Task: estimate the one-shot HSE06 on r2SCAN+rVV10 orbitals and geometries result for a free-standing (100) slab of antipolar orthorhombic (Pbca) HfO$_{2}$ with 6 cation layers (indices referred to a 10.0 × 5.2 × 5.0 Å cell, 2 O adsorbed as peroxide per 26 Å² surface cell on each side) (remark: not checked against measurements; the bare film is only metastable).
Answer: adsorption energy per O atom as peroxide, relative to the bare film and O$_{2}$ (negative if favorable) 0.306 eV and ΔIP vs. bare film (bulk VBM reference, mean of both surfaces) 1.07 eV

Q: What does r²SCAN give for Ni at a Si site of the [001] Σ5 (310) symmetric tilt grain boundary in C1 (CaF2-type) CoSi$_{2}$ (one segregated atom for every 0.89 nm² of boundary) (remark: not checked against measurements; the host has moments that may be an artifact; the fracture surfaces are metastable)?
A: The effect of solute on work of separation, per solute atom, Rice-Wang (positive = cohesion-enhancing, negative = embrittling), without solute rearrangement to other surface sites is 0.02 eV, the segregation-induced change in ideal work of fracture per unit area, solute staying at its as-cleaved site is 0.00 J m⁻² and the solute segregation energy to the free surface of CoSi$_{2}$, substitutional bulk reference, no migration to another surface site after cleavage (negative favours segregation) is -1.55 eV.

Q: What does rev-vdW-DF2 give for an ordered monolayer of the amine C6H7N (R-NH2 → RNH2*, R = phenyl) on bare Pd(111) substrate (5.09 molecules per square nanometre, with 2 in the computational cell) (remark: r2SCAN+rVV10's magnetism here may be an artefact; not every molecule is bonded to the surface; without spin, though the layer may be magnetic)?
A: The average number of bonds formed with the substrate is 0.5 per molecule and the adsorbate–substrate bond distance r(N–Pd) is 2.17 Å.

Q: What does r²SCAN give for HfO$_{2}$:Sc (Pca2₁, 12.5% cation-site substitution, 3.12% of O sites vacant for charge balance) ((111) thin film, in-plane biaxial strain 0%, one Hf$_{28}$Sc$_{4}$O$_{62}$ quasirandom supercell, homogeneous ferroelectric switching with the path passing through the tetragonal polymorph) (remark: not checked against measurements; the tetragonal structure is distorted)?
A: The ferroelectric switching barrier is 53.1 meV per formula unit, the E$_{reversed}$ − E$_{initial}$ (dopants fixed in place) is 23.3 meV per formula unit and the half of the polarisation reversal 2P_s along the c-axis is 42.1 μC/cm².

Q: What does HSE06 give for an ordinary bond between two Si atoms with extra N close to where SiO$_{2}$ meets the (001) face of silicon (interface model 3) (1.6 angstroms inside the silicon from interface 1) (remark: one site in one model; shallow levels aren't counted; the defect moves or rebonds away from this site; its rebonding leaves an atom further out short of a bond)?
A: The ground-state charge state in the p-type limit (E$_{F}$ at the Si VBM) is 1 e and the q(E$_{F}$ = E$_{C}$), Si is -1 e.

Q: What does r2SCAN-D4/SMD//B3LYP-D4 give for the reaction SiHF$_{2}$-SiH$_{3}$ + NH$_{2}$O⁻ (Si-Si cleavage, aqueous, Si cluster model) (3 extra explicit H2O, [etchant] = 1 M, associative pathway) (remark: this method missed its lab check)?
A: The G$_{rel}$ of the 1st intermediate (adduct, T = 25 °C, referenced to separated reactants) is -60.1 kJ/mol, the Gibbs free energy change from the separated reactants to the second intermediate, an adduct, at 25 °C is -13.5 kJ/mol, the Gibbs free energy of the third intermediate (adduct) relative to the separated reactants at 25 °C is -32.2 kJ/mol, the Gibbs energy of the fourth transition state relative to the separated reactants (Si-Si breaks, 25 °C) is -21.1 kJ/mol, the free energy of the fourth intermediate referenced to the isolated reactants, bond broken with a new group on the centre, T = 25 °C is -54.2 kJ/mol and the free energy of the fifth transition state (hydrogen transfer) with respect to the isolated reactants at 25 °C is -58.9 kJ/mol.

Task: estimate the RPBE//r2SCAN+rVV10 result for the etch step (*N)SiF3 + HCl(g) + H2O(g) → *NH + H2O(g) + SiClF3(g) (HCl breaking the last Si-N back bond, with H2O as the proton's relay; once the site has reacted with 2 HF; the site also has a dative bond) on β-Si3N4(0001) with 6.0 NH2 and 6.0 NH per nm² (1.50 nm² cell) (remark: not checked against measurements; other bonds change too; the reference surface relaxed to a lower form).
Answer: energy of the separated products relative to the separated reactants -0.59 eV

Q: What does HSE06 on r2SCAN geometries give for an O atom (bonded to 1 In, 1 Ga and 2 Zn; 3.85 Å from the defect) at two interstitial H from a split H2 (charge 0; as one H on metal and a hydroxyl; the metals nearest to either H are Zn at 1.7 Å, Zn at 1.8 Å, Zn at 2.2 Å, In at 2.6 Å and In at 2.8 Å) in amorphous In-Ga-Zn oxide (In:Ga:Zn = 2:1:3) (remark: such values missed their lab check; a learned potential made the glass)?
A: The nuclear quadrupole coupling constant C_Q of ¹⁷O is -3.37 MHz.

Q: What does r²SCAN give for $\mathrm{Cu_{La}}$ in A-La$_{2}$O$_{3}$ (spin state with total moment 0 μB for defect charge 0 and 1 μB for defect charge -1) (remark: it has rearranged away from the named sites; such energies were too low in their lab check)?
A: The E$_{em}$^vert (e⁻ capture, initial q = 0) is 1.86 eV and the vertical photoionization energy for electron emission from charge state -1 is 4.00 eV.

Task: estimate the HSE06 on r2SCAN geometries result for an O atom (bonded to 2 In and 1 Ga; to 2 In and 2 Ga without the defect; 3.34 Å from the defect) at an O vacancy (charge +2; the missing O was bonded to 3 In; nearest metals In at 2.0 Å, In at 2.3 Å, In at 2.4 Å, Ga at 3.1 Å and Ga at 3.4 Å) in amorphous In-Ga-Zn oxide (In:Ga:Zn = 3:2:1) (remark: such values missed their lab check; a learned potential made the glass).
Answer: nuclear quadrupole coupling constant C_Q of ¹⁷O 3.56 MHz

Q: What does LAK on r2SCAN geometries give for an O vacancy with one H 3.2 Å away (charge 0; as H on metal; the missing O was bonded to 2 Ga and 1 Zn; the metals nearest to the vacant site are Ga at 1.6 Å, Zn at 1.7 Å, Zn at 2.6 Å, Ga at 3.1 Å and Ga at 3.2 Å) in amorphous gallium zinc oxide with an atomic Ga:Zn ratio of 1:1 (remark: not checked against measurements; a learned potential made the glass; this form is never the stable one in HSE06)?
A: The overall ESR hyperfine broadening from In, Ga and H nuclei (standard deviation σ) is 80.5 mT, the standard deviation σ of the entire In, Ga and H hyperfine pattern in ESR after removing the nucleus with the largest contribution is 2.1 mT and the normalized participation ratio of the spin density (~160-atom cell) is 0.038.

Q: What does RPBE on rescaled rev-vdW-DF2 geometries give for inward hydrogen diffusion at Al$_{3}$Ti(110) (Al-terminated) (H areal density 1.4 nm⁻², from the energetically preferred site in the top 2.15 Å to that 2.15–5 Å below the surface) (remark: not checked against measurements)?
A: The overall classical barrier height (ZPE excluded) is 0.18 eV.

Q: What does HSE06 on r2SCAN+rVV10 geometries give for t-phase Hf$_{0.5}$Zr$_{0.5}$O$_{2}$ (P42/nmc) doped with 6.25% Sc (cation-site basis) and 3.12% H (anion-site basis) (cell and ions relaxed to zero stress, single Hf$_{15}$Zr$_{15}$Sc$_{2}$O$_{62}$H$_{2}$ SQS cell) (remark: not checked against measurements)?
A: The HOMO energy relative to the polar Pca2_1 phase, anion-aligned is 0.04 eV and the CBM position referenced to the CBM of the polar Pca21 phase, using anion alignment is -0.20 eV.

Task: estimate the HSE06 on r2SCAN geometries result for an O atom (bonded to 2 In and 2 Zn at 1.95 to 2.44 Å) in amorphous indium zinc oxide with an atomic In:Zn ratio of 1:5 (defect-free quenched configuration #6) (remark: such values missed their lab check; a learned potential made the glass).
Answer: nuclear quadrupole coupling constant C_Q of ¹⁷O -2.16 MHz

Task: estimate the r2SCAN+rVV10 result for an MFM capacitor at 0 V (ferroelectric: Pca21 Hf$_{0.5}$Zr$_{0.5}$O$_{2}$ (111), both electrodes: Pt (111)) (N = 8 cation planes, ordered solid solution, fcc Pt coherently strained to the film, abrupt single-domain slab, P measured from cubic Fm-3m fluorite, interface the polarization points toward) (remark: not checked against measurements; an electrode reconstructed).
Answer: interlayer spacing between the last cation layer of the film and the first electrode layer 2.77 Å, buckling of the first electrode layer 0.32 Å, QTAIM charge per unit area on the closer half of the electrode -1.66 e/nm², average Bader charge of the film's outermost O atoms -1.24 e and maximum O–cation rumpling at the film's termination (positive for O outward) 0.82 Å

Q: What does HSE06 at r2SCAN's lattice give for a $\mathrm{Y_{Al}}$-$\mathrm{B_{Al}}$ pair in wurtzite AlN (#186) (charge +1, Cs symmetry, local vibrational mode: the 2nd highest of 2)?
A: The harmonic wavenumber is 997 cm^-1.

Q: What does binary-encounter-Bethe (BEB) theory on G0W0 levels//ωB97X-D3(BJ) give for gaseous IrOCl4 (name: tetrachlorooxoiridium) (remark: not checked against measurements)?
A: The total electron-impact ionization cross section at 100 eV is 19.5 Å², the total electron-impact ionization cross section at 200 eV is 15.5 Å², the total electron-impact ionization cross section at 500 eV is 9.07 Å² and the total electron-impact ionization cross section at 1000 eV is 5.49 Å².

Task: estimate the r2SCAN+rVV10//rev-vdW-DF2 result for solid Fe(C5H4Me)2 (molecular crystal, space group P21/c, 4 formula units per primitive cell) (remark: the same calculation in rev-vdW-DF2 missed its lab check on differences between like compounds).
Answer: enthalpy of sublimation at 298 K 91.7 kJ/mol

Q: What does RPBE on r2SCAN geometries give for vacancy-mediated migration of Cd in IrAl (#221) (substitutional on the Ir site, paired with V_Ir) (remark: not checked against measurements; an upper bound; activation energies built on it missed their lab check)?
A: The activation energy for migration in three dimensions is 4.23 eV and the peak energy of the highest impurity–vacancy exchange step, measured from the most strongly bound impurity–vacancy pair is 1.12 eV.

Task: estimate the r2SCAN+rVV10 result for EtSH adsorbed on hydroxylated α-Al2O3(1-102), with 4.1 terminal OH and 4.1 bridging OH per nm² (coverage 0.82 × 10¹⁴ cm⁻², molecular state) (remark: at best metastable, as a reacted form is lower in r2SCAN+rVV10).
Answer: Bader net charge on the adsorbed molecule or its fragments -0.06 e and adsorption-induced change in vacuum level, ΔE$_{vac}$ -0.28 eV

Q: What does r2SCAN+rVV10//rev-vdW-DF2 give for the reaction Sc(CH3C(O)CHC(CH2)O)(acac)2* → Sc(acac)2* + CH3C(O)CHC(CH2)O* on Sc/Si-terminated ScSi(010) (axes c < a < b) (acac: acetylacetonate) (remark: this method puts whole depositions too far uphill)?
A: The reaction energy E$_{rxn}$, non-interacting separate adsorbates is -0.99 eV.

Task: estimate the HSE06 result for an O vacancy near the HfO$_{2}$/SiO$_{2}$/Si$_{0.75}$Ge$_{0.25}$(001) interface (Si$_{0.75}$Ge$_{0.25}$ strained to Si) (2.6 Å into the amorphous SiO2 from interface 1, the upper (001) face of Si0.75Ge0.25 against SiO2, total charge 0, reaction: among the atoms of Si-Si + HF, a step that breaks F-H and forms Hf-O, O-Hf, Si-H and Si-F) (remark: one path at one site in one model; a more direct path may be much lower; not checked against measurements).
Answer: activation energy of the reverse reaction 4.57 eV

Q: What does optB86b-vdW on r2SCAN geometries give for vacancy-mediated migration of Li in NbB$_{2}$ (#191) (substitutional on the Nb site, paired with V_Nb) (remark: not checked against measurements)?
A: The impurity–vacancy binding energy (positive if attractive) is 0.01 eV.

Task: estimate the HSE06 result for an O vacancy holding one H (charge 0; as H on metal; the missing O was bonded to 1 Ga and 3 Zn; nearest metals Zn at 1.5 Å, Ga at 2.0 Å, Zn at 2.5 Å, Ga at 3.1 Å and Zn at 3.1 Å) in amorphous indium gallium zinc oxide with an atomic ratio of In:Ga:Zn = 1:3:6 (remark: not checked against measurements; a learned potential made the glass).
Answer: ΔE vs. the mean of the q+1 and q−1 charge states (state q never stable if ΔE > 0) 1.72 eV